Computed values

## gaseous WO2(NMe2)2, name: bis(dimethylamido)dioxotungsten
ωB97M-V without VV10//ωB97X-D3(BJ) results
remark: not checked against measurements
mean static electronic polarizability volume α′: 17.3 Å3

## gaseous Ge(SiH3)3, name: tris(silyl)germanium
ωB97M-V without VV10//ωB97X-D3(BJ) results
remark: not checked against measurements
mean static electronic polarizability volume α′: 19.5 Å3

## gaseous MoMe5, name: pentamethylmolybdenum
ωB97M-V without VV10//ωB97X-D3(BJ) results
remark: not checked against measurements
mean static electronic polarizability volume α′: 17.7 Å3

## gaseous MoOCl(OtBu), name: (tert-butoxo)chlorooxomolybdenum
ωB97M-V without VV10//ωB97X-D3(BJ) results
remark: not checked against measurements
mean static electronic polarizability volume α′: 16.6 Å3

## gaseous ZrCl2(NMe2), name: dichloro(dimethylamido)zirconium
ωB97M-V without VV10//ωB97X-D3(BJ) results
remark: not checked against measurements
mean static electronic polarizability volume α′: 16.5 Å3

## gaseous FeF(CO)2, name: dicarbonylfluoroiron
ωB97M-V without VV10//ωB97X-D3(BJ) results
remark: not checked against measurements; a ground state's spin is unsure
mean static electronic polarizability volume α′: 9.52 Å3

## gaseous GaCl2(OH), name: dichloro(hydroxo)gallium
ωB97M-V without VV10//ωB97X-D3(BJ) results
remark: not checked against measurements
mean static electronic polarizability volume α′: 8.70 Å3

## gaseous NiHBr, name: bromohydridonickel
ωB97M-V without VV10//ωB97X-D3(BJ) results
remark: not checked against measurements
mean static electronic polarizability volume α′: 7.85 Å3

## gaseous ZrCl3(NC4H8), name: trichloro(pyrrolidino)zirconium
ωB97M-V without VV10//ωB97X-D3(BJ) results
remark: not checked against measurements
mean static electronic polarizability volume α′: 20.5 Å3

## gaseous WCl2(OH), name: dichloro(hydroxo)tungsten
ωB97M-V without VV10//ωB97X-D3(BJ) results
remark: not checked against measurements
mean static electronic polarizability volume α′: 11.0 Å3

## gaseous Ni(MeCp), name: (methylcyclopentadienyl)nickel
ωB97M-V without VV10//ωB97X-D3(BJ) results
remark: not checked against measurements
mean static electronic polarizability volume α′: 13.5 Å3

## gaseous SiCl2(OtBu), name: (tert-butoxo)dichlorosilicon
ωB97M-V without VV10//ωB97X-D3(BJ) results
remark: not checked against measurements
mean static electronic polarizability volume α′: 16.2 Å3